Simulation summary

formula; space group; method; result
CsOsF6; F-43m; r2SCAN; "density 3.80 g/cm³; energy above competing phases 41 meV/atom; cohesive energy 4.15 eV/atom"
LiWOs2; Fm-3m, No. 225; r2SCAN; bulk modulus 277 GPa